Computed values

- tetragonal LiAl2In3S4Se4 (space group P-4): HSE06 hybrid DFT ΔEf -0.9 eV/atom